monoclinic HfO2 (P21/c, #14), pair made of S at the O position and a Hf vacancy defect, charge -1, spin 1/2, on the O site with 3 Hf at a mean 2.08 Å, about C1 symmetry, nucleus: Hf with 7 O at 1.98 to 2.24 Å, 3.82 Å from the atom with the most spin by PBEsol on HSE06 geometries (remark: this charge is never the stable one; the isotropic part lacks core polarization) -> isotropic ¹⁷⁷Hf hyperfine coupling a -2.57 MHz, axial ¹⁷⁷Hf hyperfine coupling b (A∥ = a + 2b) 0.84 MHz
HfZrO4 (Pc, #7), pair made of Al at the Zr position and N at the O position, polar orthorhombic phase, Hf and Zr in alternate (001) planes, charge +3, spin 1/2, on the O site with 1 Hf and 2 Zr at a mean 2.11 Å, about C1 symmetry, nucleus: Hf with 7 O at 2.06 to 2.30 Å, 3.1 Å from the atom with the most spin by r²SCAN on HSE06 geometries (remark: the isotropic part lacks core polarization) -> isotropic ¹⁷⁷Hf hyperfine coupling a 21.1 MHz, axial ¹⁷⁷Hf hyperfine coupling b (A∥ = a + 2b) 2.89 MHz